Simulation summary

supported 2-atom Rh cluster on hydroxylated m-HfO2(-111) bearing 2.3 terminal and 2.3 bridging OH groups per square nanometre, most stable three-dimensional or standing geometry by r2SCAN+rVV10 => shortest Rh-Rh distance within the cluster 2.41 Å, shortest distance to a surface O atom 2.06 Å, net Bader charge on the cluster 0.03 e, net Hirshfeld spin moment on the cluster 2.0 μB, adhesion energy against the free cluster frozen in this shape (positive if bound) 2.61 eV
a 6-atom Rh cluster on Si(111), with one CH3 on each top Si atom, lowest heaped or upright form by r2SCAN+rVV10 (remark: may include a change of the surface itself; an atom lies within the surface; the lowest form lies wholly beneath the top layer) => shortest Rh-Rh distance within the cluster 2.76 Å, shortest distance to a surface Si atom 2.25 Å, net Hirshfeld spin moment on the cluster 0.1 μB, adhesion energy against the free cluster frozen in this shape (positive if bound) 24.89 eV
Rh_3 on bare La2O3(0001) (hexagonal phase), most stable three-dimensional or standing geometry by r2SCAN+rVV10 => shortest Rh-Rh distance within the cluster 2.31 Å, shortest distance to a surface O atom 2.02 Å, net Bader charge on the cluster -0.07 e, net Hirshfeld spin moment on the cluster 4.7 μB, adhesion energy against the free cluster frozen in this shape (positive if bound) 3.23 eV
Rh_5 cluster on α-cristobalite SiO2(101) (4.9 NH2/nm²), most stable three-dimensional or standing geometry by r2SCAN+rVV10 (remark: the surface is metastable, as it has a lower form) => shortest Rh-Rh distance within the cluster 2.43 Å, shortest distance to a surface N atom 2.07 Å, net Bader charge on the cluster -0.18 e, net Hirshfeld spin moment on the cluster 0.9 μB, adhesion energy against the free cluster frozen in this shape (positive if bound) 3.70 eV